Simulation summary

compound & space group & case & theory & remark & result \\
\hline
barium palladium phosphide (BaPdP) & - & (11-20) slab, about 8 Å thick (on the ordered crystal's own axes) & PBEsol & - & theoretical electronic band gap 0.00 eV \\
rubidium indium iodide (RbIn$_{4}$I$_{5}$) & I4/m, no. 87 & - & HISS & - & theoretical min. direct gap 2.519 eV; hole effective mass (harmonic mean over directions) 0.508 mₑ \\
Fr2KAlCl6 (francium potassium aluminum chloride) & #225 & - & PET-MAD-S 1.6 (machine-learned potential) & - & ΔH$_{f}$ -2.14 eV per atom \\
TaCoCuAl & F-43m & - & r2SCAN+rVV10 & doubtful: the gap is so narrow that the bands may be crossed or inverted & theoretical electronic band gap 0.11 eV \\
calcium chromium tantalum oxide (Ca$_{2}$CrTaO$_{6}$) & C2/m, no. 12 & substitutional lead on the chromium site, 1 in 4 & PBEsol & not the ground state & energy of substitution 4.98 eV \\
purple plague (AuAl$_{2}$) & Fm-3m, no. 225 & substitutional scandium on the gold site, 1 in 16 & PBEsol & doubtful & density of states within about 0.4 eV of the Fermi energy 0.302 states/eV per atom \\
Nb-Ni-Al compound NbNi$_{2}$Al & P6$_{3}$/mmc, no. 194 & substitutional zinc on the aluminum site, 1 in 8 & HSE06 & doubtful: it includes the strain energy of another functional's geometry & energy of substitution 1.06 eV \\
GeSb$_{2}$Se$_{2}$Te$_{2}$ & Cm, no. 8 & substitutional iodine on the tellurium site (next to 3 Ge and 3 Sb), 1 in 12 & rVV10 & - & energy of substitution -0.17 eV \\
cesium mercury fluoride (Cs$_{2}$HgF$_{6}$) & Fm-3m, no. 225 & neutral native cesium interstitial, 36-atom cell & PBEsol & - & density of states within about 0.4 eV of the Fermi energy 0.552 states/eV per atom \\
CaC2-type yttrium dicarbide & - & (001) surface plane, 15.4 Å film & LDA & - & work function Φ 4.68 eV \\
CoAsTe & P2$_{1}$3, no. 198 & (001) surface plane, 8.9 Å film & SCAN+rVV10 & - & ionization energy 4.99 eV \\
Nb2MoCN2 & P3m1 & Pb substituting for Nb (next to 3 C and 3 N), 1 in 8 & PBEsol & - & energy of substitution 6.51 eV \\